Formula, Space group, Method, net spin moment [μ_B/atom]
Rb2Ag3In, Pmma, r2SCAN meta-GGA, 0.00
rocksalt ScS, Fm-3m, r2SCAN+rVV10, 0.00